formula & symmetry & method & formation energy per atom [eV atom⁻¹] \\
\hline
tetragonal ZrInTe & P4/nmm & r²SCAN & -0.7 \\
C17H16ClNO2 & P-1 & r²SCAN+rVV10 & -0.1 \\